At the PET-OMAD-S (machine-learned potential) level, Ca2Rh3Sb (R-3m) shows an elastic constant C44 of 39.84 GPa, a Hill-averaged Poisson ratio of 0.319, a longitudinal sound velocity vl (polycrystalline) of 4.844 km s⁻¹, a polycrystalline transverse sound velocity of 2.499 km s⁻¹ and a Debye temperature from elastic wave velocities of 314.5 K. At the EAM (force field) level, TiFe₃Al₂ (P4/mmm) shows an elastic constant C44 of 65.16 GPa, a Hill-averaged Poisson ratio of 0.320, a longitudinal sound velocity vl (polycrystalline) of 4.966 km s⁻¹, a polycrystalline transverse sound velocity of 2.555 km s⁻¹ and a Debye temperature from elastic wave velocities of 355.5 K. At the PET-MAD-S 1.6 (machine-learned potential) level, Zr₂CAs (R3m) shows an elastic constant C44 of 116.3 GPa, a Hill-averaged Poisson ratio of 0.228, a longitudinal sound velocity vl (polycrystalline) of 6.431 km s⁻¹, a polycrystalline transverse sound velocity of 3.819 km s⁻¹ and a Debye temperature from elastic wave velocities of 495.5 K. According to HSE06, NbMnRuIr (F-43m) has an elastic constant C44 of 136.4 GPa, a maximum local spin moment of 4.283 μB, a Hill-averaged Poisson ratio of 0.288, a longitudinal sound velocity vl (polycrystalline) of 5.736 km s⁻¹, a polycrystalline transverse sound velocity of 3.131 km s⁻¹ and a Debye temperature from elastic wave velocities of 421.6 K. According to PBEsol, ZrZnGe₂ (P4/nmm) has an elastic constant C44 of 75.31 GPa, a Hill-averaged Poisson ratio of 0.248, a longitudinal sound velocity vl (polycrystalline) of 5.312 km s⁻¹, a polycrystalline transverse sound velocity of 3.074 km s⁻¹ and a Debye temperature from elastic wave velocities of 397.2 K. At the PBEsol level, W₂CrFe (Fm-3m) shows an elastic constant C44 of 115.1 GPa, a maximum local spin moment of 1.638 μB, a Hill-averaged Poisson ratio of 0.350, a longitudinal sound velocity vl (polycrystalline) of 5.304 km s⁻¹, a polycrystalline transverse sound velocity of 2.544 km s⁻¹ and a Debye temperature from elastic wave velocities of 359.3 K. According to MACE-MPA-0 (machine-learned potential), CaB₂ZrO₆ (R-3c) has an elastic constant C44 of 28.53 GPa, a Hill-averaged Poisson ratio of 0.316, a longitudinal sound velocity vl (polycrystalline) of 6.911 km s⁻¹, a polycrystalline transverse sound velocity of 3.587 km s⁻¹ and a Debye temperature from elastic wave velocities of 523.9 K. At the PBEsol level, CoCu₄Sn (F-43m) (remark: not the ground state) shows an elastic constant C44 of 55.14 GPa, a Hill-averaged Poisson ratio of 0.359, a longitudinal sound velocity vl (polycrystalline) of 4.690 km s⁻¹, a polycrystalline transverse sound velocity of 2.201 km s⁻¹ and a Debye temperature from elastic wave velocities of 314.6 K. At the PET-OMat-S (machine-learned potential) level, Ba₂NiHg (R3m) shows an elastic constant C44 of 1.99 GPa, a Hill-averaged Poisson ratio of 0.407, a longitudinal sound velocity vl (polycrystalline) of 2.067 km s⁻¹, a polycrystalline transverse sound velocity of 0.817 km s⁻¹ and a Debye temperature from elastic wave velocities of 81.29 K. At the PET-OMat-S (machine-learned potential) level, LiCuInGaTe4 (I-4) shows an elastic constant C44 of 20.75 GPa, a highest Gamma-point phonon wavenumber of the calculated cell of 345.5 cm-1, a formation energy referenced to the I-4 phases of Cu₂InGaTe₄ and Li₂InGaTe₄ of 8.682 meV/atom, a Hill-averaged Poisson ratio of 0.295, a longitudinal sound velocity vl (polycrystalline) of 3.275 km s⁻¹ and a polycrystalline transverse sound velocity of 1.765 km s⁻¹. According to r2SCAN, NbRhSi (F-43m) has an elastic constant C44 of 103.3 GPa, a Hill-averaged Poisson ratio of 0.316, a longitudinal sound velocity vl (polycrystalline) of 6.528 km s⁻¹, a polycrystalline transverse sound velocity of 3.386 km s⁻¹ and a Debye temperature from elastic wave velocities of 439.6 K. According to PET-OMat-S (machine-learned potential), ordered AlP₀.₈Sb₀.₂ (I-4m2) has an elastic constant C44 of 50.54 GPa, a Hill-averaged Poisson ratio of 0.269, an empirical-model Hv of 6.049 GPa, a longitudinal sound velocity vl (polycrystalline) of 6.718 km s⁻¹, a polycrystalline transverse sound velocity of 3.776 km s⁻¹ and a Debye temperature from elastic wave velocities of 443.2 K. According to PET-MAD-S 1.6 (machine-learned potential), InHf₂Ti (P4/mmm) has an elastic constant C44 of 71.55 GPa, a Hill-averaged Poisson ratio of 0.283, a longitudinal sound velocity vl (polycrystalline) of 3.875 km s⁻¹, a polycrystalline transverse sound velocity of 2.131 km s⁻¹ and a Debye temperature from elastic wave velocities of 257.6 K. According to EAM (force field), NiAg₄ (I4/m) has an elastic constant C44 of 57.53 GPa, a highest Gamma-point phonon wavenumber of the calculated cell of 177.4 cm-1, a Hill-averaged Poisson ratio of 0.358, a longitudinal sound velocity vl (polycrystalline) of 4.035 km s⁻¹, a polycrystalline transverse sound velocity of 1.897 km s⁻¹ and a Debye temperature from elastic wave velocities of 251.7 K. According to PET-OMAD-S (machine-learned potential), TaTi₃Ge₂ (I4mm) has an elastic constant C44 of 62.53 GPa, a Hill-averaged Poisson ratio of 0.332, a longitudinal sound velocity vl (polycrystalline) of 5.150 km s⁻¹, a polycrystalline transverse sound velocity of 2.582 km s⁻¹ and a Debye temperature from elastic wave velocities of 343.6 K. According to PET-OMat-S (machine-learned potential), RbSbTe₂ (R-3m) has an elastic constant C44 of 15.61 GPa, a Hill-averaged Poisson ratio of 0.267, a longitudinal sound velocity vl (polycrystalline) of 2.922 km s⁻¹, a polycrystalline transverse sound velocity of 1.647 km s⁻¹ and a Debye temperature from elastic wave velocities of 161.6 K. According to PET-MAD-S 1.6 (machine-learned potential), KNa₂As (R3m) has an elastic constant C44 of 4.85 GPa, a Hill-averaged Poisson ratio of 0.228, a longitudinal sound velocity vl (polycrystalline) of 3.749 km s⁻¹, a polycrystalline transverse sound velocity of 2.225 km s⁻¹ and a Debye temperature from elastic wave velocities of 230.3 K. At the PET-MAD-S 1.6 (machine-learned potential) level, HgGa₄P₄Se (R3m) shows an elastic constant C44 of 34.14 GPa, a Hill-averaged Poisson ratio of 0.263, a longitudinal sound velocity vl (polycrystalline) of 4.898 km s⁻¹, a polycrystalline transverse sound velocity of 2.779 km s⁻¹ and a Debye temperature from elastic wave velocities of 330.0 K. At the PET-OMAD-S (machine-learned potential) level, KGaO₂ (I-42d) shows an elastic constant C44 of 37.69 GPa, a Hill-averaged Poisson ratio of 0.316, a longitudinal sound velocity vl (polycrystalline) of 5.070 km s⁻¹, a polycrystalline transverse sound velocity of 2.632 km s⁻¹ and a Debye temperature from elastic wave velocities of 355.3 K. According to SevenNet-l3i5 (machine-learned potential), Rb2PdF5 (P4/mmm) has an elastic constant C44 of 5.25 GPa, a Hill-averaged Poisson ratio of 0.307, a longitudinal sound velocity vl (polycrystalline) of 2.849 km s⁻¹, a polycrystalline transverse sound velocity of 1.504 km s⁻¹ and a Debye temperature from elastic wave velocities of 182.2 K. At the MACE-MPA-0 (machine-learned potential) level, Y₄Ga₂O (I4/mmm) shows an elastic constant C44 of 30.40 GPa, a Hill-averaged Poisson ratio of 0.275, a longitudinal sound velocity vl (polycrystalline) of 4.798 km s⁻¹, a polycrystalline transverse sound velocity of 2.672 km s⁻¹ and a Debye temperature from elastic wave velocities of 310.8 K. According to PET-MAD-S 1.6 (machine-learned potential), In2GaAl2N5 (R3m) has an elastic constant C44 of 68.24 GPa, a Hill-averaged Poisson ratio of 0.291, an empirical-model Hv of 12.63 GPa, a longitudinal sound velocity vl (polycrystalline) of 7.137 km s⁻¹, a polycrystalline transverse sound velocity of 3.875 km s⁻¹ and a Debye temperature from elastic wave velocities of 552.8 K. At the PBEsol level, AgRhS₂ (P-3m1) shows an elastic constant C44 of 2.63 GPa and a Hill-averaged Poisson ratio of 0.449. According to PET-OMat-S (machine-learned potential), Y₂IrCuC (P4/mmm) has an elastic constant C44 of 35.46 GPa, a Hill-averaged Poisson ratio of 0.287, a longitudinal sound velocity vl (polycrystalline) of 4.962 km s⁻¹, a polycrystalline transverse sound velocity of 2.713 km s⁻¹ and a Debye temperature from elastic wave velocities of 338.1 K.